DFT results

1. CrTiCN [P-1]: r2SCAN-L density of states within about 0.4 eV of the Fermi level 0.330 states/eV per atom, largest spin moment on one atom 2.219 μB
2. hafnium tantalum niobium carbide Hf3Ta2NbC6 [P-1], neutral Ta monovacancy (VTa), relative to the pure elements, supercell of 24 atoms: SevenNet-0 (machine-learned potential) defect formation energy 5.18 eV